DFT results

PtNi4Al5 (space group P4/mmm)
functional: DFT-PBEsol
elastic stiffness constant C33: 219.0 GPa
elastic stiffness constant C44: 115.9 GPa
Poisson's ratio (Hill): 0.329
longitudinal sound velocity v_l (polycrystalline): 5.942 km s⁻¹
transverse elastic wave velocity in the polycrystal: 2.997 km s⁻¹
θ_D from the mean sound velocity: 434.0 K

Na2LiGa3S3Se3 (space group P31m)
functional: DFT-PBE
crystal density: 4.104 g/cm³
average nearest-neighbor distance: 2.611 Å
lattice constant a: 6.430 Å
cell parameter along the c axis: 6.725 Å
mean bond length at the Li site for 8-fold coordination: 3.002 Å
mean bond length at the Na site for 8-fold coordination: 3.017 Å

HfSiTe, selenium substitutional on tellurium in a sheet, at an equibiaxial in-plane strain of +0.5%, 1 of every 8 replaced
functional: DFT-PBEsol
remark: doubtful
ΔE_sub: -0.8 eV

HfTiGe2Si2 (space group F222), manganese substitutional on titanium, 1 of 6 replaced
functional: DFT-PBEsol
DOS near E_F (about ±0.4 eV): 0.349 states/eV per atom
spin polarisation near the Fermi level: 2.23 %
net spin magnetisation per cell: 1.065 μ_B
maximum local spin moment: 1.627 μ_B

Cs5Cl3Br2 (space group Cmmm), neutral bromine vacancy defect, calculated in a cell of 30 atoms
functional: DFT-PBE
remark: doubtful
net spin magnetisation per cell: 0.000 μ_B
maximum local spin moment: 0.000 μ_B

AlN (space group F-43m), (110) surface plane, d_slab = 6.2 Å
functional: PET-OMAD-S+D3(BJ) (machine-learned potential)
γ_surf: 2.8 J/m^2

Zn2ZrTiO6 (space group C2/m)
functional: PW91
E_f: -2.5 eV atom⁻¹

Cs4BiNbBr4Cl8 (space group C2/m)
functional: DFT-r2SCAN
hole conductivity effective mass (directional harmonic mean): 1.854 m0
formation energy referenced to the R-3m phases of Cs4BiNbBr12 and Cs4BiNbCl12: 1.789 meV atom⁻¹

Th2Al, slab cut parallel to the (101) plane, approximately 9 Å thick, with Au on the outermost Al sites
functional: DFT-PBEsol
average nearest-neighbor distance: 2.988 Å
thickness excluding van der Waals radii: 7.212 Å
distance from a substituted site to the nearest host atom in the film: 2.833 Å

TaSSe (space group P3m1), arsenic substitutional on selenium (site 4 of 4), 1 of 12 replaced
functional: PBE+D3(BJ)
lattice constant a: 3.364 Å
cell parameter along the c axis: 23.94 Å
mean dopant–neighbour distance over the 3 closest atoms: 2.599 Å
atomic volume change ΔΩ/Ω_0: -1.371 %

MgAu2Al (space group P63/mmc), Ga substituting for Al, 1 in 8
functional: DFT-r2SCAN
ΔE_sub: 0.4 eV

In2AlSb3 (space group I-4m2), (100) surface plane, d_slab = 4.5 Å
functional: DFT-r2SCAN
E_vac − E_CBM: 3.7 eV

HfVO4 (space group Pmn21), bismuth substitutional on vanadium, 1 of 4 replaced
functional: DFT-PBE
remark: doubtful
calculated largest energy gap near the Fermi level: 0.755 eV

Ga6TeSe5 (space group Cm)
functional: PBE+D3(BJ)
calculated largest energy gap near the Fermi level: 0.650 eV
calculated E_gap (HOMO-LUMO): 0.650 eV

Cd2V2O7 (space group C2/m)
functional: MACE-MPA-0 (machine-learned potential)
isotropic shear modulus μ (Hill approximation): 26.69 GPa
Hill-averaged Young's modulus: 72.16 GPa
Poisson's ratio (Hill): 0.351
longitudinal sound velocity v_l (polycrystalline): 5.132 km s⁻¹
transverse elastic wave velocity in the polycrystal: 2.456 km s⁻¹
θ_D from the mean sound velocity: 333.7 K

PtTe (space group R-3m), neutral antisite tellurium on the platinum sublattice, calculated in a cell of 28 atoms
functional: rev-vdW-DF2
DOS near E_F (about ±0.4 eV): 0.489 states/eV per atom